tetragonal yttrium dicarbide (+1% axial strain in the [110] direction) was studied in PET-OMat-S (machine-learned potential), where its E_strained − E_unstrained equals 0.752 meV per atom and its applied uniaxial stress (σ > 0 for tension) equals 1.707 GPa. Within PBEsol, LiAg2TaSe4 [I-4, No. 82] (-3% axial strain in the [100] direction) is found to have an E_strained − E_unstrained of 1.700 meV per atom and an applied uniaxial stress (σ > 0 for tension) of -0.690 GPa. ordered Ir2Te1.25S1.75 [P1, No. 1] (biaxially strained by +2.4% in the (001) plane, cell otherwise fixed) was studied in PET-MAD-S 1.6 (machine-learned potential), where its E_strained − E_unstrained equals 22.78 meV per atom and its direction-averaged in-plane stress σip (positive for tension) equals 7.465 GPa. Within PBEsol, trirutile-type MgBi2O6 (+1.5% axial strain in the [110] direction) is found to have an E_strained − E_unstrained of 1.825 meV per atom and an applied uniaxial stress (σ > 0 for tension) of 3.446 GPa. Within MACE-MPA-0+D3(BJ) (machine-learned potential), orthorhombic antiperovskite Sr3SiO (under +0.75% shear between [100] and [010]) is found to have an E_strained − E_unstrained of 0.160 meV per atom and a shearing stress (τ) of 0.277 GPa. ordered LaCo2In0.5Ga1.5 [P-4m2, No. 115] (-0.5% axial strain in the [001] direction) was studied in MACE-MPA-0 (machine-learned potential), where its E_strained − E_unstrained equals 0.087 meV per atom and its applied uniaxial stress (σ > 0 for tension) equals -0.326 GPa. Within MACE-MPA-0 (machine-learned potential), BaGa2B2O7 [Cmcm, No. 63] ((001) plane strained biaxially by -1.5%) is found to have an E_strained − E_unstrained of 3.692 meV per atom and a direction-averaged in-plane stress σip (positive for tension) of -3.072 GPa. Ag3LaGa2O6 [C2/m] (+2% uniaxial strain along [100]) was studied in PET-OMat-S (machine-learned potential), where its E_strained − E_unstrained equals 2.232 meV per atom and its applied uniaxial stress (σ > 0 for tension) equals 2.452 GPa.